DFT results

At the RPA@r2SCAN level, cubic In1 Li1 Nb1 Rh1 (space group F-43m) shows a formation energy from the elements of -0.42 eV per atom.
At the PET-MAD-S 1.6 (machine-learned potential) level, orthorhombic B4 Nb3 (space group Immm) (+1.6% biaxial strain in the (010) plane) shows an elastic strain energy of 8.269 meV atom⁻¹ and a mean in-plane stress σ∥ (positive = tensile) of 7.889 GPa.